Simulation summary

r2SCAN on HSE06 geometries gives the F_i-As_Si complex in low quartz (silicon(IV) oxide) (charge -1, spin 1/2, about C1 symmetry, nucleus: O with 1 Si at 1.60 Å and 1 As at 1.84 Å, 1.84 Å from the atom with the most spin) (remark: this charge is never the stable one) an electric quadrupole interaction constant eQV_zz/h of O-17 of -5.60 MHz and a spin density integrated over the atom's Voronoi cell of 0.133 electrons.
r2SCAN on HSE06 geometries gives La on Hf's site next to a vacancy of O in monoclinic HfO2 (space group P21/c) (charge +2, spin 1/2, on the O site with 3 Hf at a mean 2.08 Å, about C1 symmetry, nucleus: O with 2 Hf at 1.98 to 2.17 Å and 1 La at 2.40 Å, 2.39 Å from the atom with the most spin) an electric quadrupole interaction constant eQV_zz/h of O-17 of -4.20 MHz and a spin density integrated over the atom's Voronoi cell of 0.254 electrons.